MgBe2N2 [P-3m1], +1% uniaxial strain along [0001], other dimensions held; PBEsol; mean distance to the closest neighbouring atom: 1.859 Å; d_min(Be–first shell): 1.770 Å; longest Be–X distance (X = first-shell neighbor): 1.807 Å
cubic antiperovskite Ca3NSb, on the lattice of Ca3NBi; PBEsol; mean distance to the closest neighbouring atom: 2.626 Å; average of the 12 shortest interatomic distances from the Sb site: 3.429 Å
AuInO2 [P63/mmc]; PBEsol (remark: doubtful); mean distance to the closest neighbouring atom: 2.072 Å; unit-cell edge length c: 12.34 Å; average of the 2 shortest interatomic distances from the Au site: 2.035 Å
BaSn5 [P6/mmm], on the lattice of BaAu5; PBEsol; mean distance to the closest neighbouring atom: 2.887 Å; Sn-site bond distance averaged over the first neighbor shell: 2.822 Å
Ta2Ag [P-3m1], on the lattice of Mo2Ag; PBEsol; mean distance to the closest neighbouring atom: 2.596 Å; average of the 14 shortest interatomic distances from the Ta site: 2.912 Å
double perovskite cesium silver indium bromide [Fm-3m], on the lattice of Cs2AgBiBr6; r2SCAN; mean distance to the closest neighbouring atom: 3.012 Å; average of the 6 shortest interatomic distances from the In site: 2.738 Å
tetragonal rutile stannic oxide, +3% biaxial strain in the (001) plane, other dimensions held; PBEsol; mean distance to the closest neighbouring atom: 2.089 Å; d_min(Sn–first shell): 2.089 Å; longest Sn–X distance (X = first-shell neighbor): 2.139 Å
AlVC2 [R-3m], on the lattice of AlNbC2; PBEsol; mean distance to the closest neighbouring atom: 2.162 Å; average of the 6 shortest interatomic distances from the V site: 2.145 Å
chalcopyrite copper aluminum sulfide, on the lattice of CuGaS2; PBEsol; mean distance to the closest neighbouring atom: 2.277 Å; average of the 4 shortest interatomic distances from the Al site: 2.273 Å
NbFe2Al [Fm-3m], on the lattice of NbRu2Al; PBEsol; mean distance to the closest neighbouring atom: 2.652 Å; average of the 8 shortest interatomic distances from the Fe site: 2.652 Å
Al2SeS [R3m], on the lattice of Ga2SeS; rev-vdW-DF2; mean distance to the closest neighbouring atom: 2.402 Å; average of the 4 shortest interatomic distances from the Al site: 2.445 Å
β-lithium antimonide, -2.25% uniaxial strain along [111], other dimensions held; r2SCAN; mean distance to the closest neighbouring atom: 2.759 Å; longest Sb–X distance (X = first-shell neighbor): 2.818 Å
Ti2AlB [P63/mmc], on the lattice of Ti2AlC; PBEsol; mean distance to the closest neighbouring atom: 2.302 Å; average of the 6 shortest interatomic distances from the B site: 2.132 Å
NbZrRuC [P-6m2], on the lattice of NbMoRuC; r2SCAN; mean distance to the closest neighbouring atom: 2.299 Å; average of the 3 shortest interatomic distances from the Zr site: 2.232 Å
MoCoAgCu [I-4m2], on the lattice of MoCoNiCu; PBEsol; mean distance to the closest neighbouring atom: 2.505 Å; average of the 12 shortest interatomic distances from the Ag site: 2.543 Å
LiBGeO4 [I-4], +1.6% biaxial strain in the (001) plane, other dimensions held; PBEsol; mean distance to the closest neighbouring atom: 1.601 Å; d_min(B–first shell): 1.481 Å; longest B–X distance (X = first-shell neighbor): 1.481 Å